Calculated properties

| crystal | symmetry | system | functional | remark | result |
|---|---|---|---|---|---|
| ordered Mg0.5Cd0.5As2 | F222 | 1/1 superlattice | r2SCAN meta-GGA | - | avg. distance from Mg to its 4 NNs 2.676 Å |
| SrCa2As2 | P-3m1 | - | PET-OMat-S+D3(BJ) (machine-learned potential) | - | bulk modulus B 39 GPa |
| CuZn3Te4 | P-43m | -1% biaxial strain in the (110) plane | MACE-MPA-0 (machine-learned potential) | - | energy difference ΔE with respect to the unstrained lattice 1.250 meV/atom; direction-averaged in-plane stress σip (positive for tension) -0.679 GPa |
| CuLuO2 | P63/mmc | - | PET-OMAD-S (machine-learned potential) | - | C44 15.79 GPa; polycrystalline Poisson's ratio ν (Hill average) 0.337 |
| Mg2Se3Sr | Immm | - | SG4 | - | polycrystalline transverse sound velocity 2.561 km/s; Debye temperature derived from elastic moduli 296.9 K |
| Al3InN2P2 | P3m1 | - | DFT (PBEsol) | - | Debye temperature derived from elastic moduli 465.6 K |
| F4S3SeZn4 | P1 | - | DFT (PBEsol) | - | mean electronic dielectric constant ε∞ 3.608; orientationally averaged refractive index in the long-wavelength limit 1.899 |
| In2AlBAs4 | Amm2 | at 4 GPa | DFT-LDA | without LO-TO splitting | ω_max(Γ) 570 cm-1 |
| AgZn2BO4 | I-42m | - | SevenNet-0 (machine-learned potential) | - | bulk modulus B 142 GPa |
| MoS4Zr | Pmmn | - | GFN1-xTB (tight binding) | doubtful: it relaxed to a cell whose proportions differ from the given one's by over 8% | average volume per atom 19.5 Å³/atom |
| Br4Na2Sn | Cmmm | - | DFT (PBEsol) | - | bulk modulus B 13 GPa |
| Mo3Cr | Immm | - | DFT-LDA | - | DOS near EF (about ±0.2 eV) 0.715 states/eV per atom; mean Fermi speed 5.757 10⁵ m/s |
| CdSe4TeZn4 | R3m | at 2 GPa | GAM | - | average volume per atom 26.2 Å³/atom |
| Al4As2PSb | P-42m | uniaxial strain ε = +1.2% along [110] | DSH | - | calculated min. direct gap 1.243 eV |
| In6Ir | P4/mmm | (110) biaxial strain, ε = +1.5% | PET-MAD-S 1.6 (machine-learned potential) | without LO-TO splitting | ω_max(Γ) 165 cm-1 |
| InMg6Sn | P4/mmm | - | rMS-RPBEl | - | DOS near EF (about ±0.2 eV) 0.440 states/eV per atom |
| SSeZr3 | Cmcm | - | DFT (PBEsol) | - | formation energy per atom -1.22 eV/atom |
| GeHfLiRh | F-43m | - | HSE06 hybrid DFT | - | calculated energy band gap 2.04 eV |
| Ag4Mg2S7SeSi2 | Pm | - | DFT (PBEsol) | - | mass density 4.077 g/cc; average nearest-neighbor distance ⟨dNN⟩ 2.271 Å; lattice parameter a 6.527 Å; b lattice parameter 7.583 Å; c-axis lattice parameter 6.910 Å; β (conventional cell) 90.13 ° |
| AgNi2S4V | P-42m | - | DFT (PBEsol) | - | lowest Γ-point phonon frequency excluding acoustic modes (imaginary reported as negative) 64.92 cm-1 |
| SrNiAuZn2 | Cmcm | - | DFT (PBEsol) | - | average volume per atom 18.9 Å³/atom |
| AgAs2CoPd2 | P-4m2 | - | r2SCAN meta-GGA | - | average volume per atom 15.7 Å³/atom |
| Co5Cr | P-62m | - | r2SCAN meta-GGA | doubtful | DOS near EF (about ±0.2 eV) 0.831 states/eV per atom; spin polarization near the Fermi level -48.63 %; largest atomic spin magnetic moment 2.954 μ_B |
| L12 Al3Mg | - | - | r2SCAN meta-GGA | - | electron-phonon coupling constant λ 0.390; electronic MFP λe (T = 300 K) 19.44 nm |
| Al4Ga3InLa2 | Amm2 | uniaxial strain ε = -1.6% along [001] | SCAN | - | DOS near EF (about ±0.2 eV) 0.504 states/eV per atom |
| Cu4Ir3Pt | P4/mmm | - | MS1 | doubtful: it includes the strain energy of another functional's geometry | formation energy per atom 0.20 eV/atom |
| AlB5N6 | P3m1 | at 5 GPa | r2SCAN meta-GGA | - | lowest Γ-point phonon frequency excluding acoustic modes (imaginary reported as negative) 162.5 cm-1; Tr(κL)/3 at room temperature 235.0 W/(m·K); lattice contribution to the thermal conductivity normal to the c axis at room temperature 303.5 W/(m·K); orientation-averaged phonon thermal conductivity at room temperature for isotopically pure material 297.6 W/(m·K) |
| Cu2In4Ni | R-3m | cell parameters taken from NiAu2In4 | r2SCAN meta-GGA | - | DOS near EF (about ±0.2 eV) 0.447 states/eV per atom |
| ordered PbS0.4Se0.6 | I4/mmm | +3% biaxial strain parallel to (001), zero out-of-plane strain | DSH+SOC | - | calculated energy band gap 0.38 eV |
| MoTa | Fd-3m | - | r2SCAN-L | - | DOS near EF (about ±0.2 eV) 0.747 states/eV per atom; mean Fermi speed 6.422 10⁵ m/s |
| NY2 | R-3m | - | r2SCAN+SOC | - | average volume per atom 21.0 Å³/atom |
| MoTiZr | P3m1 | - | DFT (PBEsol) | - | lowest Γ-point phonon frequency excluding acoustic modes (imaginary reported as negative) 143.9 cm-1; phonon-limited basal-plane resistivity at room temperature 87.17 micro-ohm cm; phonon-limited resistivity along the c axis at room temperature 24.83 micro-ohm cm; electron-phonon coupling constant λ 0.707; electronic MFP λe (T = 300 K) 3.032 nm |